DFT results

SnGeBi4Te8 (space group P2/m), sheet, 2 layers / rVV10 / ionization potential 5.11 eV
Te2As2Se, isolated sheet / LDA / ionization potential 5.19 eV
CdI2, neutral vacant cadmium site (Va_Cd) in a sheet, simulation box of 36 atoms / r²SCAN / ionization potential 6.71 eV
Ta4SiSe8(001) slab (space group No. 216), film thickness 10.3 Å / rVV10 / ionization potential 4.43 eV
AcFI2, bromine incorporated on the iodine sublattice (Br_I) in a sheet, substitution level 1/18 / r2SCAN+D4 / ionization potential 7.03 eV
SbTeCl (space group No. 156), isolated sheet, 2L / HISS+SOC (remark: doubtful) / ionization potential 7.37 eV
ZrTiSnS6 (space group R3), sheet, 1 layer / LDA (remark: doubtful) / ionization potential 6.71 eV
HfSeH2 (space group No. 166), isolated sheet, 3L / PBEsol / ionization potential 5.36 eV